First-principles data

Calculations on Rb6H4IBr (space group C2/m) with optB88-vdW yield a volume of 32.7 Å³ per atom.